Calculated properties

NiCo3S4 (P-42m)
functional: r²SCAN+rVV10
density: 4.67 g/cm³
cohesive energy: 4.39 eV/atom
states at Fermi level: 0.49 per eV per atom

MgV3O8 (P21/c)
functional: r²SCAN+U
density: 3.40 g/cm³
energy above competing phases: 3 meV/atom
lab value: MgV3O8 (orthorhombic): density 3.39 g/cm³ (observed density)

Y4GaN5 (Cmcm)
functional: r²SCAN
density: 5.74 g/cm³
cohesive energy: 5.84 eV/atom

Mn3WO6 (R-3)
functional: r²SCAN+U
density: 6.18 g/cm³
energy above competing phases: 14 meV/atom

AlBN2 (P21)
functional: r²SCAN
density: 3.04 g/cm³
energy above competing phases: 151 meV/atom
cohesive energy: 6.19 eV/atom

MnFe$_{4}$N$_{5}$ (I$\bar{4}$, #82)
functional: r²SCAN
density: 5.32 g/cm³
cohesive energy: 4.78 eV/atom
states at Fermi level: 0.271 per eV per atom

Sr$_{2}$HfS$_{3}$ (P6$_{3}$/mmc, #194)
functional: r²SCAN+rVV10
density: 5.55 g/cm³
energy above competing phases: 227 meV/atom
cohesive energy: 5.31 eV/atom

La3Zn3Si2 (Cmcm)
functional: r²SCAN
density: 5.78 g/cm³
energy above competing phases: 41 meV/atom
cohesive energy: 3.79 eV/atom
states at Fermi level: 0.52 per eV per atom

Cu$_{2}$Co$_{3}$O$_{4}$ (I$\bar{4}$2m, #121)
functional: r²SCAN+U
density: 5.59 g/cm³
energy above competing phases: 125 meV/atom

Li2AgAsS4 (I-4)
functional: r²SCAN
density: 3.16 g/cm³
energy above competing phases: 13 meV/atom
cohesive energy: 3.27 eV/atom

Ba$_{5}$CuC$_{2}$O$_{2}$ (Pm, #6)
functional: r²SCAN
density: 4.58 g/cm³
energy above competing phases: 48 meV/atom
cohesive energy: 4.61 eV/atom
states at Fermi level: 0.19 per eV per atom

Y$_{3}$Ni$_{6}$N (Pmn2$_{1}$, #31)
functional: r²SCAN
density: 6.85 g/cm³
energy above competing phases: 89 meV/atom
cohesive energy: 5.09 eV/atom
states at Fermi level: 0.61 per eV per atom

Rb$_{3}$OI (Pm$\bar{3}$m, #221)
functional: r²SCAN
density: 3.82 g/cm³
energy above competing phases: 11 meV/atom
cohesive energy: 2.63 eV/atom

λ-MnO$_{2}$
functional: r²SCAN+U
density: 4.40 g/cm³
energy above competing phases: 67 meV/atom
lab value: MnO2 (phase not stated): density 5 g/cm³ (298 K)

Cu$_{2}$VO$_{3}$ (C2/m, #12)
functional: r²SCAN+U
density: 5.57 g/cm³
energy above competing phases: 42 meV/atom
states at Fermi level: 0.26 per eV per atom

LaMn$_{2}$SnBi$_{5}$ (P4/mmm, #123)
functional: r²SCAN+rVV10
density: 9.28 g/cm³
energy above competing phases: 292 meV/atom
cohesive energy: 3.07 eV/atom
states at Fermi level: 0.59 per eV per atom